{"formula": "Cu₆PS₅Br", "sg": "No. 161", "xc": "r2SCAN meta-GGA", "E_form [eV atom⁻¹]": -0.33}
{"formula": "Sr2Pb", "sg": "Pnma", "xc": "r2SCAN meta-GGA", "bulk modulus [GPa]": 25}
{"formula": "LaPtAsO", "sg": "No. 129", "xc": "r2SCAN meta-GGA", "crystallographic density D_x [g cm⁻³]": 9.39}
{"formula": "Y₂GeSe", "sg": "No. 166", "xc": "r²SCAN+rVV10", "bare plasma frequency ω_pl [eV]": 2.12, "rms electron group velocity at E_F [×10⁵ m/s]": 5.67, "bulk resistivity × electron mean free path [×10⁻¹⁶ Ω m²]": 64.0, "ω_p,min [eV]": 1.91, "maximum plasma frequency [eV]": 2.21, "resistivity–mean free path product along the best axis [×10⁻¹⁶ Ω m²]": 59.1}
{"formula": "ZnInMoO₄", "sg": "No. 74", "xc": "r²SCAN+U", "In NQCC (absolute value) [MHz]": 49.1, "maximum indium nuclear quadrupole resonance (NQR) frequency [MHz]": 8.08, "main component V_zz of the EFG tensor at Mo [×10²¹ V/m²]": 1.77, "(V_xx − V_yy)/V_zz at the Mo site": 0.14, "Mo NQCC (absolute value) [MHz]": 0.942, "maximum molybdenum nuclear quadrupole resonance (NQR) frequency [MHz]": 0.281}
{"formula": "Rb₂NiMnSe₄", "sg": "No. 70", "xc": "r²SCAN+rVV10", "Ni 3d partial density of states at the Fermi level per eV per Ni atom": 0.50, "Mn 3d partial density of states at the Fermi level per eV per Mn atom": 0.51, "Se 4p partial density of states at the Fermi level per eV per Se atom": 0.47}
{"formula": "C18H14F2N2Si", "sg": "P-1", "xc": "r²SCAN+rVV10", "average partial charge on nitrogen by Bader partitioning [e]": -0.56, "average partial charge on hydrogen by Bader partitioning [e]": 0.07, "average partial charge on silicon by Bader partitioning [e]": 3.14, "average partial charge on carbon by Bader partitioning [e]": -0.06, "average partial charge on fluorine by Bader partitioning [e]": -0.88}
{"formula": "Ba₃Ag₄In₇", "sg": "No. 12", "xc": "r2SCAN meta-GGA", "Ba 5d partial density of states at the Fermi level per eV per Ba atom": 0.67, "Ag 4d partial density of states at the Fermi level per eV per Ag atom": 0.053, "In 5s partial density of states at the Fermi level per eV per In atom": 0.079, "In 5p partial density of states at the Fermi level per eV per In atom": 0.58}
{"formula": "Rb₂YAcS₄", "sg": "No. 10", "xc": "r²SCAN+rVV10", "conduction-band effective mass along b [m0]": 0.55, "effective electron mass at 6° to the a direction [m0]": 0.60, "electron effective mass m_e* at 6° from the (001) normal [m0]": 0.75}
{"formula": "SrPdPtIn₂", "sg": "No. 129", "xc": "r2SCAN meta-GGA", "Im ε_inter at ħω = 3 eV": 6.7, "Im ε_inter at ħω = 5 eV": 5.1}
{"formula": "La₆P₂Te₃Se", "sg": "No. 12", "xc": "r²SCAN+rVV10", "elastic tensor component C44 [GPa]": 70.3, "elastic tensor component C55 [GPa]": 31.1, "elastic tensor component C66 [GPa]": 25.5, "elastic tensor component C15 [GPa]": 20.4, "elastic tensor component C25 [GPa]": -12.3, "elastic tensor component C35 [GPa]": -9.9}
{"formula": "Zr₃NbZn₂", "sg": "No. 123", "xc": "r2SCAN meta-GGA", "first-neighbor distance r(Zr–Zn) [Å]": 2.91, "first-neighbor distance r(Zr–Nb) [Å]": 2.93}
{"formula": "Ce2C2Cl", "sg": "C2/c", "xc": "r2SCAN meta-GGA", "volume [Å³ per atom]": 19.7}
{"formula": "CsAcVS₄", "sg": "No. 11", "xc": "r²SCAN+rVV10", "magnetic moment [μB/atom]": 0.00}
{"formula": "Y₃SnS₂", "sg": "No. 71", "xc": "r2SCAN meta-GGA", "Y 4d partial density of states at the Fermi level per eV per Y atom": 0.48, "Sn 5s partial density of states at the Fermi level per eV per Sn atom": 0.004, "Sn 5p partial density of states at the Fermi level per eV per Sn atom": 0.22, "S 3p partial density of states at the Fermi level per eV per S atom": 0.056}
{"formula": "Rb4Zn3F10", "sg": "I4/mmm", "xc": "r2SCAN meta-GGA", "average partial charge on rubidium by Bader partitioning [e]": 0.90, "average partial charge on zinc by Bader partitioning [e]": 1.51, "average partial charge on fluorine by Bader partitioning [e]": -0.81}
{"formula": "Pd₄Sn", "sg": "No. 43", "xc": "r2SCAN meta-GGA", "ratio of absorption cross-section to particle volume for a small sphere suspended in water at wavelengths of 400 to 700 nm [μm²/μm³]": 20, "ratio of absorption cross-section to particle volume for a small sphere suspended in water at wavelengths of 700 to 1350 nm [μm²/μm³]": 5.3}
{"formula": "CaRu₂SiP", "sg": "No. 107", "xc": "r2SCAN meta-GGA", "ratio of absorption cross-section to particle volume for a small sphere suspended in water at wavelengths of 400 to 700 nm [μm²/μm³]": 17, "ratio of absorption cross-section to particle volume for a small sphere suspended in water at wavelengths of 700 to 1350 nm [μm²/μm³]": 8.0}
{"formula": "CsZnInCl₄", "sg": "No. 11", "xc": "r²SCAN+rVV10", "E_form [eV atom⁻¹]": -1.62}
{"formula": "Ca4PtGe3", "sg": "Pmm2", "xc": "r2SCAN meta-GGA", "number of 5d electrons per platinum atom in filled states": 9.3, "mean energy of the filled platinum 5d states measured from the Fermi level [eV]": -3.39, "number of 4s electrons per germanium atom in filled states": 1.6, "mean energy of the filled germanium 4s states measured from the Fermi level [eV]": -8.58, "number of 4p electrons per germanium atom in filled states": 3.6, "mean energy of the filled germanium 4p states measured from the Fermi level [eV]": -2.51}
{"formula": "Ni₅Sb", "sg": "No. 65", "xc": "r2SCAN meta-GGA", "bare plasma frequency ω_pl [eV]": 4.02, "rms electron group velocity at E_F [×10⁵ m/s]": 2.48, "bulk resistivity × electron mean free path [×10⁻¹⁶ Ω m²]": 9.91, "ω_p,min [eV]": 3.70, "maximum plasma frequency [eV]": 4.56, "resistivity–mean free path product along the best axis [×10⁻¹⁶ Ω m²]": 8.35}
{"formula": "Ca2FeIr3Ga4", "sg": "P-4m2", "xc": "r²SCAN+SOC", "magnetic anisotropy constant K [MJ/m³]": 1.28, "magnetocrystalline anisotropy energy [meV per magnetic atom]": 1.4, "total spin magnetisation (μ₀M_spin) [T]": 0.15}
{"formula": "VNiRuGe", "sg": "No. 119", "xc": "r2SCAN meta-GGA", "V 3d partial density of states at the Fermi level per eV per V atom": 0.68, "Ni 3d partial density of states at the Fermi level per eV per Ni atom": 0.16, "Ru 4d partial density of states at the Fermi level per eV per Ru atom": 0.17, "Ge 4s partial density of states at the Fermi level per eV per Ge atom": 0.017, "Ge 4p partial density of states at the Fermi level per eV per Ge atom": 0.054}
{"formula": "sodium hexafluoroplatinate", "sg": "No. 136", "xc": "r2SCAN meta-GGA", "basal-plane hole effective mass [m0]": 9.3}
{"formula": "C₁₇H₁₄Cu₂I₂NP", "sg": "No. 2", "xc": "r²SCAN+rVV10", "hole effective mass along a [m0]": 2.9, "hole effective mass along [010] [m0]": 30}
{"formula": "Rb₇ZrP₄", "sg": "No. 31", "xc": "r²SCAN+rVV10", "E_form [eV atom⁻¹]": -0.56}
{"formula": "ZnInGaTe2S2", "sg": "C2", "xc": "r²SCAN+rVV10", "splitting of the top two valence bands [eV]": 0.35}
{"formula": "Sr₂InTaO₆", "sg": "No. 12", "xc": "r²SCAN+SOC", "spin-splitting energy ΔE (VB) [meV]": 0.00, "valence-band spin-splitting coefficient α [eV Å]": 0.00, "conduction-band spin splitting [meV]": 0.00, "conduction-band spin-splitting coefficient α [eV Å]": 0.00}
{"formula": "ScTa₃Fe₈", "sg": "No. 160", "xc": "r2SCAN meta-GGA", "bulk modulus [GPa]": 176}
{"formula": "KAgCoBr₅", "sg": "No. 15", "xc": "r²SCAN+U+rVV10", "first-neighbor distance r(Co–Br) [Å]": 2.40, "first-neighbor distance r(Ag–Br) [Å]": 2.54, "first-neighbor distance r(K–Br) [Å]": 3.28}
{"formula": "Ba₃SiO", "sg": "No. 221", "xc": "r²SCAN+rVV10", "Im ε_inter at ħω = 0.5 eV": 15, "Im ε_inter at ħω = 0.75 eV": 13, "Im ε_inter at ħω = 1 eV": 11, "Im ε_inter at ħω = 1.25 eV": 10, "Im ε_inter at ħω = 1.5 eV": 11, "Im ε_inter at ħω = 2 eV": 13}
{"formula": "Mg₅MnSe₆", "sg": "No. 12", "xc": "r2SCAN meta-GGA", "B/G": 1.48, "longitudinal sound velocity [km s⁻¹]": 5.39, "S-wave velocity V_S [km s⁻¹]": 3.21, "mean sound velocity v_m [km s⁻¹]": 3.55, "Debye temp. [K]": 387, "κ_ph,min [W/(m K)]": 0.88}